Q: What does r2SCAN give for Pd2MnGa in I4/mmm, No. 139?
A: The net moment is 1.09 μB per atom.

Task: estimate the PBE result for K2SnP2 in Ibam, No. 72.
Answer: net moment 0.00 μB per atom

Task: estimate the r2SCAN result for HfWRe in Imma, No. 74.
Answer: net moment 0.00 μB per atom

Q: What does r2SCAN give for Sr2CdGe2O7 in C2/c, No. 15?
A: The net moment is 0.00 μB per atom.

Q: What does PBE give for quaternary Heusler TiFeCoAl?
A: The net moment is 0.00 μB per atom.

Q: What does r2SCAN give for CaAl2ThO6 in I-42m, No. 121?
A: The net moment is 0.00 μB per atom.

Q: What does r2SCAN give for TiTaSi4 in P6_222, No. 180?
A: The net moment is 0.00 μB per atom.

Q: What does r2SCAN give for wolframite-type MnReO4 in P2/c?
A: The net moment is 0.67 μB per atom.

Q: What does r2SCAN give for NaScW2O8 in C2/c?
A: The net moment is 0.00 μB per atom.

Task: estimate the r2SCAN result for CaCd4O5 in I4/m, No. 87.
Answer: net moment 0.00 μB per atom

Q: What does r²SCAN+U+rVV10 give for YAcNi2O5 in P4/mmm, No. 123?
A: The net moment is 0.00 μB per atom.

Q: What does PBE give for triclinic CaGe2O5?
A: The net moment is 0.00 μB per atom.

Task: estimate the r²SCAN+rVV10 result for TiAsSe in Immm, No. 71.
Answer: net moment 0.00 μB per atom

Q: What does PBE give for NaCa2IO6 in P2_1/c, No. 14?
A: The net moment is 0.00 μB per atom.

Task: estimate the r2SCAN result for La2Ru2Rh3B4 in Fmmm, No. 69.
Answer: net moment 0.00 μB per atom

Q: What does r²SCAN+rVV10 give for Mg2H2O in P-3m1, No. 164?
A: The net moment is 0.00 μB per atom.